{"compound": "B- and P-doped silica glass with B:P:Si = 3:2:14 (simulated as Si28B6P4O75)", "system": "reaction B-O + H2S → B-SH + H-O of one molecule with one B-O bond, attack on the B of one BO3 unit, at a 1.36 Å bond selected for a low-lying product, leaving O shared by 1 B and 1 Si at an angle of 149°", "method": "transition-state theory on r²SCAN+rVV10", "remark": "not checked against measurements; the glass is a bond-switching model; no tunnelling or back reaction", "common logarithm of the preexponential factor A in s⁻¹ (T = 25 °C, zero-point contribution included)": 13.2, "log10 of the reaction rate constant k in s⁻¹ at 400 °C, starting from the molecular precursor state beside the bond": -0.8, "base-10 logarithm of the per-bond reaction rate in s⁻¹ under equilibrium with the gas phase (p = 1 bar, T = 400 °C)": -6.2, "common logarithm of the preexponential factor A in s⁻¹ (T = 400 °C, zero-point contribution included)": 12.4, "log10 of the reaction rate constant k in s⁻¹ at 900 °C, starting from the molecular precursor state beside the bond": 4.6, "base-10 logarithm of the per-bond reaction rate in s⁻¹ under equilibrium with the gas phase (p = 1 bar, T = 900 °C)": -1.3}
{"compound": "low-density a-SiO2", "system": "reaction Si-O + H2 → Si-H + H-O of one molecule with one Si-O bond, site selected as typical, Si–O distance 1.61 Å, first shell of 4 O for the attacked Si and 2 Si for the leaving O, Si–O–Si = 146°", "method": "transition-state theory on r²SCAN+rVV10", "remark": "not checked against measurements; the glass is a bond-switching model; the attacked bond doesn't fully break; no tunnelling or back reaction", "common logarithm of the preexponential factor A in s⁻¹ (T = 25 °C, zero-point contribution included)": 10.9, "log10 of the reaction rate constant k in s⁻¹ at 400 °C, starting from the molecular precursor state beside the bond": -8.7, "base-10 logarithm of the per-bond reaction rate in s⁻¹ under equilibrium with the gas phase (p = 1 bar, T = 400 °C)": -13.0, "common logarithm of the preexponential factor A in s⁻¹ (T = 400 °C, zero-point contribution included)": 10.9, "log10 of the reaction rate constant k in s⁻¹ at 900 °C, starting from the molecular precursor state beside the bond": -0.4, "base-10 logarithm of the per-bond reaction rate in s⁻¹ under equilibrium with the gas phase (p = 1 bar, T = 900 °C)": -4.7}